Computed values

Mn2Ag2AsS6 [C2/m, No. 12]
functional: HSE
remark: not the ground state
total magnetic moment per atom: 0.64 μ_B/atom

Ti4AlSb, (110) film, about 10 Å thick (on the ordered crystal's own axes)
functional: HSE
computed band gap: 0.00 eV